Simulation summary

Q: What does r2SCAN+rVV10 give for the reaction Al-N + HCl → Al-Cl + H-N of one molecule with one Al-N bond in amorphous Al3O3N (at one 1.97 Å bond picked as typical, with the attacked Al bonded to 3 O and 2 N, and the leaving N to 4 Al at angles of 88°, 98° and 124° to the bond, in the product) (remark: a learned potential made the glass; other bonds change too; the molecule falls apart with no barrier)?
A: The distance from the attacked Al to the leaving N is 3.06 Å, the distance from the attacked Al to the molecule's Cl is 2.47 Å, the distance from the molecule's Cl to the transferred H is 2.27 Å and the distance from the leaving N to the transferred H is 1.02 Å.